First-principles data

formula  case  functional  mean bond length from Ti to the ligand's phenolic O [Å]  average Ti–OH bond length [angstrom]  mean Ti–O(water) bond distance [angstrom]  total number of HBs donated to the outer solvating waters  nHB accepted from outer-shell waters
aqueous species Ti(C6H5O2)(OH)(H2O)4²⁺  octahedral, singlet, ligand bound by 1 phenolic O, protonated at phenolic O; ligand, in any protonation state: catecholate  B3LYP-D4/C-PCM with 12 explicit outer waters  1.798  1.767  2.114  8  2